First-principles data

Compound	Space group	Functional	Calculated energy gap [eV]
α-zinc metaphosphate	-	r²SCAN	5.70
In4GeBi2Te	I-42m	HSE	0.00
PtZr7O16	P1	HSE	3.86
Mg26HgSe27	Fm-3m	r²SCANh	2.28